{"formula": "CuAu-ordered AlGaN₂", "case": "for T = 600 K", "xc": "DFT-r2SCAN", "frequency at which the normalised accumulated lattice thermal conductivity for 100 nm crystallites reaches 50% [cm⁻¹]": 170, "frequency at which the normalised accumulated lattice thermal conductivity for 100 nm crystallites reaches 90% [cm⁻¹]": 348}